First-principles data

| formula | space group | functional | density of states within about 0.2 eV of the Fermi level [states/eV per atom] |
|---|---|---|---|
| Zr2WSi6 | C222 | vdW-DF2 | 0.254 |